crystal & case & functional & remark & Hf 4f7/2 chemical shift referenced to the substrate's own Hf 4f7/2 line [eV] \\
\hline
clean (001)-oriented monoclinic HfO$_2$ surface & surface Hf atom (bonded to 5 O, and to Cl of the adsorbate; 0.9 Å below the adsorbate-free surface's top heavy atom) beside intact adsorbed TaCl5, adsorption density 0.95 nm⁻² & HSE06 ΔSCF on r²SCAN+rVV10 geometries & its lab check passed, but had no case like this; the surface is metastable, as it has a lower form; at best metastable, as a reacted form is lower; less sure for a transition metal in a compound & -0.08 \\